First-principles data

| compound | functional | remark | electronic dielectric constant | εs |
|---|---|---|---|---|
| amorphous Al71La15Ba14 oxynitride with 32% N | r2SCAN+rVV10 | a learned potential made the glass | 3.63 | 12.6 |